First-principles data

trigonal As1 Ge1 O6 V1 [P312, #149] by HSE (remark: without LO-TO splitting) => highest optical phonon frequency at Γ 745 cm-1